Simulation summary

C2H4 adsorbed on bare Ni(111) (coverage 1.20 per nm², intact) was studied in r²SCAN+rVV10, where its shortest bond from adsorbate C to surface Ni equals 1.96 Å, its largest change in C-C bond length on adsorption equals 0.116 Å and its largest change in C-H bond length on adsorption equals 0.033 Å.